[PET-OMat-S (machine-learned potential)] RbMgTlF4 (I4mm), +2.4% equibiaxial strain in (001): volume per atom = 17.7 Å³/atom
[PET-MAD-S 1.6 (machine-learned potential)] Ta7Ir (Pm-3): volume per atom = 17.5 Å³/atom
[r2SCAN] YAl2Ge2 (P-3m1): electron-phonon resistivity at 300 K = 18.1 μΩ·cm
[r2SCAN] AgCu2I4 (P-42m), -1.2% equibiaxial strain in (001): strain component in the direction normal to (001) = 1.756 %
[HSEsol] Y3PtGa3Si2 (P-62m): volume per atom = 18.7 Å³/atom
[LDA] ordered Sc0.75In0.25N (P4/mmm), uniaxial strain ∥ [001]: +1%: strain energy per atom = 1.077 meV/atom, uniaxial stress (tension positive) = 3.080 GPa
[PBEsol] TiNbSnC (P-3m1): N(E) within ~0.2 eV of EF = 0.476 states/eV per atom, G_Hill = 93.98 GPa, aggregate Young's modulus Y (VRH) = 235.1 GPa, second-order elastic constant C11 = 269.8 GPa, second-order elastic constant C12 = 99.87 GPa, second-order elastic constant C13 = 99.65 GPa
[HSE06] Ni2CuSn (I4/mmm), -1% equibiaxial strain in (001) (remark: doubtful: it relaxed to a cell whose proportions differ from the given one's by over 8%): computed electronic band gap = 0.00 eV
[PET-OMat-S+D3(BJ) (machine-learned potential)] ordered In0.8Al0.2Sb (I-4m2), +0.75% shear, axes [110] and [001] (remark: without LO-TO splitting): top zone-centre optical mode = 303 cm-1
[optB88-vdW] ordered Cd0.5Hg0.5S (I-42d) (remark: without LO-TO splitting): top zone-centre optical mode = 285 cm-1
[HSE06] Sr4N2HI (R-3m): second-order elastic constant C33 = 69.79 GPa, second-order elastic constant C44 = 23.44 GPa, Poisson's ratio from the Hill-averaged bulk and shear moduli = 0.231, aggregate compressional wave velocity VP = 4.266 km s⁻¹, polycrystalline shear wave velocity = 2.524 km s⁻¹, Debye temperature from elastic constants = 291.4 K
[PBEsol] LaLuH4 (P4/nmm), (2,2) superlattice: N(E) within ~0.4 eV of EF = 0.257 states/eV per atom, G_Hill = 45.12 GPa, aggregate Young's modulus Y (VRH) = 113.7 GPa, Poisson's ratio from the Hill-averaged bulk and shear moduli = 0.260, aggregate compressional wave velocity VP = 4.391 km s⁻¹, polycrystalline shear wave velocity = 2.502 km s⁻¹
[r2SCAN] chalcopyrite ZnSiAs2 (I-42d), at 2 GPa: volume per atom = 20.9 Å³/atom
[SCAN+rVV10] Mg2Cd2HgSeTe4 (Cm), -2% equibiaxial strain in (010): computed electronic band gap = 1.03 eV
[PBEsol] Lu2TiO5 (C2/c): Debye temperature from elastic constants = 405.2 K
[HSE12] Nb2PbC (P63/mmc): volume per atom = 16.2 Å³/atom
[r2SCAN] ordered In0.75Al0.25P (I-42m): a = 5.796 angstrom, lattice constant c = 11.57 angstrom, crystal density = 4.232 g/cc, average nearest-neighbor distance = 2.445 angstrom, average bond length from In to its 4 closest atoms = 2.554 angstrom
[PET-OMat-S (machine-learned potential)] Ti2VCN2 (Cm): volume per atom = 9.7 Å³/atom
[r2SCAN] ordered Mg0.4Cd0.6S (Imm2), -1% equibiaxial strain in (100): strain energy per atom = 1.374 meV/atom, mean in-plane stress (negative in compression) = -0.907 GPa
[PBEsol] ordered PdGe0.5Si0.5 (P4mm) (remark: without LO-TO splitting): top zone-centre optical mode = 310 cm-1
[optB88-vdW] MgHg3S2Te2 (R3m): volume per atom = 31.0 Å³/atom
[PBEsol] MoSi (Pm-3m): volume per atom = 13.8 Å³/atom
[PET-OMat-S+D3(BJ) (machine-learned potential)] MoSiGe (P3212), at 6 GPa (remark: without LO-TO splitting): top zone-centre optical mode = 384 cm-1
[PBEsol] Hg4ZnSe4Te (Imm2): formation enthalpy = -0.25 eV/atom